Simulation summary

Co (space group Fm-3m), Ru on Co's site | RPBE | local magnetic moment on the solute atom: 0.8 μ_B | change in total magnetic moment due to the defect: -1.3 μ_B
face-centered cubic aluminium, substitutional Fe | RPBE | local magnetic moment on the solute atom: 1.5 μ_B | change in total magnetic moment due to the defect: 1.3 μ_B
fcc nickel, substitutional P | RPBE | local magnetic moment on the solute atom: 0.0 μ_B | change in total magnetic moment due to the defect: -2.2 μ_B
Nb (space group Im-3m), Mn on Nb's site next to a vacancy of Nb, in the lowest form on its migration path | r2SCAN meta-GGA | local magnetic moment on the solute atom: 3.3 μ_B | change in total magnetic moment due to the defect: 2.4 μ_B
face-centered cubic platinum, substitutional Ni | RPBE | local magnetic moment on the solute atom: 0.9 μ_B | change in total magnetic moment due to the defect: 4.1 μ_B
fcc copper, substitutional Co | DFT (PBEsol) | local magnetic moment on the solute atom: 1.0 μ_B | change in total magnetic moment due to the defect: 0.9 μ_B
fcc iridium, vacancy adjacent to substitutional Cr, ground-state configuration along the migration path | DFT (PBEsol) | local magnetic moment on the solute atom: 0.0 μ_B | change in total magnetic moment due to the defect: 0.0 μ_B